According to PBE, the (001) surface of Hg2P3Cl (C2/c) (3.7 Å film) has an electron affinity of 3.2 eV. According to PW91, the (010) surface of In3P2As (Imm2) (6.3 Å film) has an electron affinity of 4.5 eV. At the PBEsol level, the (001) surface of TiMoN2O2 (C2/m) (18.9 Å film) shows an electron affinity of 5.1 eV. According to r2SCAN, a (110)-oriented beta-cristobalite SiO₂ surface (#122) (8.8 Å thick film) has an electron affinity of 4.1 eV. When SiO2 (amorphous) is measured, the electron affinity is 0.9 eV (300 K, approximate). According to PBE, a (010)-oriented orthorhombic Li1 N1 O2 surface (#44) (12.9 Å thick film) has an electron affinity of 5.2 eV. According to HSE06@PBE, a sheet of In6Te3SeS2 (remark: doubtful) has an electron affinity of 4.0 eV. According to PBEsol, the (10-10) surface of ScAlN2 (R-3m) (5.3 Å film) has an electron affinity of 4.1 eV. According to PW91, a (0001)-oriented ilmenite-type LiNbO₃ surface (18.9 Å thick film) has an electron affinity of 3.0 eV. Experimentally, LiNbO3 (R3c) has an electron affinity of 1.5 eV. At the PBE level, a (010)-oriented monoclinic Cd5 Hg1 Se3 Te3 surface (#8) (20.0 Å thick film) shows an electron affinity of 4.6 eV. At the PBEsol level, a (010)-oriented monoclinic ordered Mg₀.₅Zn₀.₅O surface (#8) (6.5 Å thick film) shows an electron affinity of 3.6 eV. According to PBE, the (010) surface plane of scotlandite (PbSO₃) (10.8 Å thick film) has an electron affinity of 3.1 eV. At the PBE level, a 2D form of Se2 W1 shows an electron affinity of 3.6 eV. At the PBE level, a (010)-oriented monoclinic In1 S3 Sc1 surface (#8) (7.6 Å thick film) shows an electron affinity of 4.9 eV. At the r2SCAN level, a (010)-oriented monoclinic Pb3 Se2 Te1 surface (#11) (4.4 Å thick film) shows an electron affinity of 3.3 eV. At the LDA level, a (010)-oriented orthorhombic Pb4 S5 Sn1 surface (#71) (5.8 Å thick film) shows an electron affinity of 3.2 eV. According to PBEsol+D3(BJ), a 2D form of Al1 Ga1 O3 (remark: doubtful) has an electron affinity of 6.9 eV.